formula & space group & case & experimental value & theory & remark & conduction-band effective mass [m0] \\
\hline
monoclinic ordered GeS0.5Se0.5 & P2_1/m, #11 & +1.5% strain applied along the [010] axis & - & LDA & - & 0.18 \\
tetragonal Sn2PbBaO6 & I-42m, #121 & (001) plane strained biaxially by -1.5% & - & GGA-PBE & - & 0.48 \\
monoclinic ordered Ga0.5Al0.5Sb & Cm, #8 & - & - & r²SCAN & - & 0.10 \\
orthorhombic SnHf3O8 & Pmm2, #25 & -2% strain applied along the [100] axis & - & GGA-PBEsol & - & 0.44 \\
rhombohedral TiAl2SrO6 & R32, #155 & - & - & GGA-PBE & - & 1.33 \\
CsCl-type TlBr & Pm-3m & - & electron mass 0.5 m_e (cubic, polaron) & r²SCAN & - & 0.22 \\
cubic BiCoTi & F-43m, #216 & - & - & r²SCAN & - & 1.95 \\
orthorhombic TiSnPb2S6 & Amm2, #38 & - & - & GGA-PBE & - & 1.13 \\
monoclinic AlGaSc2N4 & C2/m, #12 & - & - & LDA & doubtful & 0.43 \\
MgCdSnGeO6 & R3 & -1% uniaxial strain along [1-100] & - & GGA-PBEsol & - & 0.23 \\
monoclinic ZrHfGe2O8 & P2, #3 & - & - & GGA-PBEsol & - & 0.47 \\
tetragonal TaYO4 & P-4m2, #115 & - & - & mBJ & doubtful & 1.09 \\
cubic AlGe2TaO6 & Fm-3m, #225 & - & - & GGA-PBE & - & 0.28 \\
ordered TiS0.5Se1.5 & - & two-dimensional crystal & - & r²SCAN & doubtful & 0.92 \\
BaSrHf2O6 & Fm-3m & - & - & revPBE & - & 0.47 \\
monoclinic AlScYN3 & C2/m, #12 & - & - & GGA-PBEsol & doubtful: the gap is so narrow that the bands may be inverted & 0.28 \\
orthorhombic ordered AlP0.25As0.75 & Pmm2, #25 & under biaxial strain of +3% in the (001) plane, other dimensions fixed & - & GGA-PBEsol & doubtful & 0.32 \\
trigonal ordered MoS1.5Se0.5 & P-3m1, #164 & (0001) plane strained biaxially by +1% & - & GLLB-SC & - & 0.76 \\
orthorhombic HfGeTe4 & Cmc2_1, #36 & - & - & rev-vdW-DF2 & - & 0.33 \\
orthorhombic ordered Na2S0.5Se0.5 & Amm2, #38 & - & - & r²SCAN & - & 0.24 \\
orthorhombic VTaO5 & Cmcm, #63 & - & - & GGA-PBEsol & doubtful & 0.53 \\
tetragonal Al6GaBP8 & P-42m, #111 & - & - & mBJ & - & 0.27 \\
tetragonal CdCu2SiSe4 & I-4, #82 & (001) plane strained biaxially by +2.4% & - & GGA-PBEsol & - & 0.06 \\
tetragonal TiSiO4 & I-4, #82 & - & - & MS2 & doubtful & 3.71 \\
tetragonal ordered AlP0.2As0.8 & I-4m2, #119 & - & - & GGA-PBEsol & doubtful & 0.34 \\
demicheleite-(Cl) (BiSCl) & - & - & - & r2SCAN+D3(BJ) & - & 0.66 \\
Li2MnF6 & P42/mnm & - & - & r2SCAN+rVV10 & doubtful & 3.51 \\
monoclinic PtSnS4 & C2/m, #12 & (001) plane strained biaxially by +3% & - & LDA (VWN) & - & 0.42 \\
tetragonal ordered Sc0.5In0.5N & P4/mmm, #123 & - & - & GGA-PBEsol & - & 0.11 \\
rutile GeO2 & - & - & - & GGA-PBEsol & - & 0.23 \\
tetragonal Ti2MgSrO6 & P4mm, #99 & - & - & GGA-PBEsol & doubtful & 0.71 \\
tetragonal Sn3MgO4 & P4mm, #99 & - & - & rVV10 & - & 0.50 \\